Computed values

one Nb atom in W(110) (substitutional site, top surface layer) by rev-vdW-DF2 => height of Nb above the clean surface's top atoms 0.15 Å, displacement of Nb from the lattice site 0.15 Å, distance from Nb to the nearest W 2.78 Å, Bader charge of Nb 0.56 e, largest displacement of a host atom 0.03 Å
Nb substituting for one Si atom at a depth of 4.4 Å in Co/Si-terminated CoSi(100) by rev-vdW-DF2 => height of Nb above the clean surface's top atoms -4.31 Å, displacement of Nb from the lattice site 0.13 Å, distance from Nb to the nearest Co 2.43 Å, distance from Nb to the nearest Si 2.71 Å, Bader charge of Nb 1.11 e, largest displacement of a host atom 0.27 Å
Nb in place of one Si atom 1.5 Å below the Si-terminated CoSi2(111) surface by rev-vdW-DF2 => height of Nb above the clean surface's top atoms -1.26 Å, displacement of Nb from the lattice site 0.20 Å, distance from Nb to the nearest Co 2.34 Å, distance from Nb to the nearest Si 2.63 Å, Bader charge of Nb 1.10 e, largest displacement of a host atom 0.17 Å
Si-terminated NiSi₂(111) surface with one Si atom at 1.4 Å depth replaced by Nb by rev-vdW-DF2 => height of Nb above the clean surface's top atoms -1.40 Å, displacement of Nb from the lattice site 0.04 Å, distance from Nb to the nearest Ni 2.40 Å, distance from Nb to the nearest Si 2.64 Å, Bader charge of Nb 1.07 e, largest displacement of a host atom 0.14 Å
Al/Sc-terminated Al₃Sc(111) with one outermost Al atom replaced by Nb by rev-vdW-DF2 => height of Nb above the clean surface's top atoms -0.12 Å, displacement of Nb from the lattice site 0.15 Å, distance from Nb to the nearest Al 2.86 Å, distance from Nb to the nearest Sc 2.88 Å, Bader charge of Nb -0.35 e, largest displacement of a host atom 0.07 Å